tetragonal ZrPd5Ag2 in I4/mmm, neutral H interstitial, 32-atom cell, μ_i = μ_i(pure element) / r2SCAN / formation enthalpy: 0.13 eV
SnTaNbO6 in Cm, neutral O vacancy (site 6 of 6), 27-atom cell, from the pure elements / PBEsol / formation enthalpy: 5.01 eV